Computed values

isoferroplatinum (Pt$_{3}$Fe) by LDA (remark: not the ground state) => DOS within ~0.2 eV of E$_{F}$ 1.274 states/eV per atom, average Fermi velocity 2.988 10⁵ m/s, spin polarization near the Fermi level -38.30 %, maximum spin magnetic moment on a single atom 3.044 μ_B [experiment: ordered moment 3.3 μB (Cu3Au type, for Fe, atomically ordered, neutron diffraction)]
NbW$_{2}$MoSe$_{8}$ (No. 25), uniaxially strained by -3% along [001] by PBE+D3(BJ) => volume 20 Å^3/atom
Cr$_{3}$Te (No. 225) by PBE (remark: doubtful: it includes the strain energy of another functional's geometry) => formation energy 0.6 eV per atom
lithium zinc phosphide (No. 216), (001)-plane biaxial strain: +2% by PBE => volumetric mass density 3.522 g/cm^3, mean nearest-neighbour distance 2.511 Å, min. Zn–1NN distance 2.511 Å, largest Zn–ligand distance in the first coordination shell 2.511 Å
ScGaAl$_{2}$N$_{4}$ (No. 111) by PBEsol => unit-cell edge length a 4.511 Å, cell parameter along the c axis 4.563 Å, volumetric mass density 4.017 g/cm^3, mean nearest-neighbour distance 1.938 Å, min. Sc–1NN distance 2.052 Å, largest Sc–ligand distance in the first coordination shell 2.052 Å
Ge$_{2}$BiAsTe$_{5}$ (No. 156), ordered P3m1 structure with 20% unlike-atom pairs by rev-vdW-DF2 => volume 29 Å^3/atom
Zn$_{3}$GeO$_{4}$ (No. 8), external pressure of 8 GPa by HSE06 => calculated E$_{gap}$ 1.1 eV
CuCl2, sheet, -1.5% uniaxial strain in its plane, at right angles to a shortest lattice vector by PBE (remark: doubtful) => ionization energy 6.6 eV
Ga$_{2}$Sb$_{2}$S$_{3}$Te$_{3}$ (No. 8) by PET-OMat-S+D3(BJ) (machine-learned potential) => volume 27 Å^3/atom
TiSeS (P-3m1), +1.6% uniaxial strain along [11-20] by GFN1-xTB (tight binding) (remark: doubtful: it relaxed to a cell whose proportions differ from the given one's by over 8%) => DOS within ~0.2 eV of E$_{F}$ 0.634 states/eV per atom, E(ε) − E(0) 1.584 meV per atom, applied uniaxial stress (σ > 0 for tension) 1.368 GPa
TiTaAl$_{2}$ (No. 47) by SevenNet-0 (machine-learned potential) => bulk modulus 143 GPa
NiCu$_{3}$Al$_{4}$ (No. 123) by PET-OMat-S (machine-learned potential) => bulk modulus 127 GPa